Computed values

formula  symmetry  system  functional  remark  heat of formation [eV per atom]  experimental value
K₂FeO₂F₄  C2/m  -  DFT-PBEsol  -  -1.8  -
Rb₂KI₃Br₆  C2/m  -  PET-OMAD-S (machine-learned potential)  -  -1.1  -
TeAsCl  P3m1  -  PET-MAD-S 1.6+D3(BJ) (machine-learned potential)  -  -0.4  -
Co₆Ge₅Al  Cmmm  -  DFT-PBEsol  -  -0.2  -
V2Cr3Fe  R-3m  -  optPBE-vdW  doubtful: it includes the strain energy of another functional's geometry  0.0  -
YAuOTe  Cmme  -  DFT-r2SCAN  -  -2.0  -
Ca5PdAg4  P4/mmm  -  DFT (LDA)  -  -0.4  -
Hf₅In₂N₃  R-3m  -  DFT-PBEsol  -  -1.3  -
W₅Sn  Cmmm  -  PET-MAD-S 1.6 (machine-learned potential)  -  0.4  -
Ba₄CaO₅  I4/m  -  LAK  doubtful: it includes the strain energy of another functional's geometry  -2.8  -
MoFe₅  P-62m  -  DFT-r2SCAN  doubtful: it includes the strain energy of another functional's geometry  0.5  -
Ta₃PdPt₂  P4/mmm  -  SOGGA11  -  -0.6  -
Cd₈SeTe₇  Pmm2  -  LAK  doubtful: it includes the strain energy of another functional's geometry  -0.6  -
pyrite-type cobalt phosphosulfide  -  -  DFT-r2SCAN  -  -0.6  -
La₂BiTe  Cmme  -  r2SCAN+SOC  -  -1.6  -
Sr2ScCuO6  Fm-3m  -  DFT-r2SCAN  -  -2.3  -
Pb2ZnO3  P-3m1  -  DFT-HSE06  -  -0.9  -
Sr3As2  Immm  -  optB88-vdW  -  -1.2  Sr3As2 (phase not stated): formation enthalpy = -147.3 kcal/mol, or -1.278 eV/atom (298 K)
HfTi₂Si₃  C2/c  -  DFT-PBEsol  -  -0.8  -
2H-niobium diselenide  -  -  r2SCAN+D3(BJ)  doubtful: a label or description may not fit the structure that was computed  -1.0  -
Pd₇PbAs₂  I4/mmm  -  PET-OMat-S (machine-learned potential)  -  -0.3  -
In2Ga3As2P3  Imm2  -  DFT-PBEsol  -  -0.3  -
ZrSn₅Ga₂O₂  Amm2  -  DFT-r2SCAN  -  -0.4  -
Nb₂Ru  I4/mmm  -  DFT (LDA)  -  -0.1  -
WSiO₄  Pmm2  Pmm2 configuration, 40% heteroatomic pairs  vdW-DF  doubtful: it includes the strain energy of another functional's geometry  -2.2  -
Sc₄PtAu₂Ga  R-3m  -  r2SCAN+rVV10  -  -0.9  -
GdAgAl₄Ge₂  R-3m  -  DFT-r2SCAN  -  -0.3  -
Mo₁₂As₃P  Fm-3  -  DFT-r2SCAN  -  0.0  -
InTe₂  Cmcm  -  HSE06+D3(BJ)  -  -0.3  -
La3Li3Sb4  I-43d  -  DFT-r2SCAN  -  -1.1  -
NbIrCo  P6₃/mmc  -  DFT-PBEsol  -  -0.4  -
Cu₂HgPbS₃Se  P1  P1 configuration, 50% heteroatomic pairs  DFT-PBEsol  -  -0.2  -